Simulation summary

Task: estimate the r2SCAN meta-GGA result for an O atom (bonded to 1 In, 1 Ga and 1 Zn; to 1 In, 2 Ga and 1 Zn without the defect; 3.14 Å from the defect) at an O vacancy (charge +2; the missing O was bonded to 1 In and 2 Zn; nearest metals Zn at 1.9 Å, Zn at 2.3 Å, In at 2.4 Å, Zn at 3.3 Å and In at 3.3 Å) in a-InGaZnO4 cooled at a rate of 270 × 10¹² K/s (remark: not checked against measurements; a learned potential made the glass; without the cell's charged background, about 0.2 eV higher per unit of positive charge; with the core hole its sign may differ).
Answer: O 1s binding energy shift in the initial-state approximation, relative to the O mean in the pristine film -0.33 eV and initial-state ΔBE(O 1s) vs. the same atom without the defect -0.35 eV